formula  symmetry  case  functional  remark  result  observed
hexagonal hafnium diboride  -  ε_[1$\bar{1}$00] = +3%, uniaxial  MACE-MPA-0 (machine-learned potential)  -  energy relative to the unstrained cell 13.62 meV/atom; uniaxial stress, positive in tension 14.45 GPa  -
Zn7CuO8  P4/mmm  -2% biaxial strain in the (110) plane  r²SCAN  -  strain normal to the (110) plane 2.063 %  -
tetragonal VCrPt$_{6}$  P4/mmm  -1.5% isotropic strain within the (001) plane  BEEF-vdW  -  calculated band gap 0.0 eV  -
post-perovskite magnesium metasilicate  -  at 4.5 GPa  LAK  -  calculated band gap 6.5 eV  MgSiO3 (enstatite, Pbca) at ambient pressure: band gap = 8.8 eV (300 K, normal-incidence specular reflectance)
tetragonal Cs$_{2}$RbVOF$_{5}$  I4mm  -  SCAN+rVV10  -  magnetic moment 0.1 μB/atom  -
hexagonal Ti$_{3}$Co$_{2}$Au$_{3}$  P$\bar{6}$2m  -  r²SCAN  -  lattice constant a 6.835 Å; lattice constant c 2.952 Å; density 11.85 g/cm³; mean distance to the nearest neighbour 2.578 Å; shortest distance from Co to its first shell of neighbours 2.523 Å; longest distance from Co to its first shell of neighbours 2.952 Å  -
orthorhombic CuIn$_{3}$Sb$_{3}$  Fmm2  -  PET-OMat-S (machine-learned potential)  doubtful: it relaxed to a cell whose proportions differ from the given one's by over 8%  formation energy 0.2 eV/atom  -
tetragonal CuGa$_{4}$AlTe$_{8}$  P$\bar{4}$2m  ε_[001] = -3%, uniaxial  r²SCAN  -  volume 30 Å³/atom  -
monoclinic As$_{2}$SSe$_{2}$  C2/m  at 2 GPa  rMS-RPBEl  -  reflectance at 589 nm 51.55 %; refractive index at 589 nm 5.074; refractive index at 193 nm 1.126; extinction coefficient at 193 nm 2.073  As2SSe2 (amorphous) at ambient pressure: refractive index = 2.7 (at 1550 nm)
tetragonal Nb$_{3}$Ru$_{4}$Ti  I4/mmm  -  GGA-PBEsol  -  formation energy -0.3 eV/atom  -
hexagonal Nb$_{3}$TiSi$_{2}$Sn$_{2}$  P$\bar{6}$m2  -  OFR2  doubtful: it includes the strain energy of another functional's geometry  energy relative to the P3m1 order 0.071 meV/atom  -
monoclinic BaCaSeTe  P2/m  Pm atomic arrangement with 67% mixed pairs  HSE  -  energy relative to the R3m order 24.09 meV/atom  -
Cs4AuI2Cl  P-1  -  r²SCAN  -  density 4.014 g/cm³; mean distance to the nearest neighbour 3.679 Å; lattice constant a 10.58 Å; lattice constant b 10.60 Å; lattice constant c 10.60 Å; mean distance from the Cs site to its 6 nearest neighbours 3.750 Å  -
trigonal GeSiC$_{2}$  P3m1  -  r²SCAN  -  volume 11 Å³/atom  -
CaAu2GeS2Se2  C2  -1.2% biaxial strain in the (100) plane  HSE06+D3  -  volume 25 Å³/atom  -
monoclinic iron orthoniobate  P2/c  +2% isotropic strain within the (001) plane  mBJ  -  largest spin moment on one atom 4.160 μB  -